| formula | case | functional | remark | energy relative to AbC AcA stacking [meV per unit cell] | interlayer spacing between the facing atomic planes [Å] | electrostatic potential step (vacuum above minus below) [mV] |
|---|---|---|---|---|---|---|
| antiparallel bilayer of H-WTe2 on ZrS2 with its upper layer shifted 5/6 of the cell's long diagonal from AbC CbC stacking | sites lettered from the bottom, anions in capitals, strained to a common lattice, AbC AcA is at 1/3 | r2SCAN+rVV10 | not checked against measurements; rough, as the gap is nearly or fully closed | 58.98 | 3.613 | 456.9 |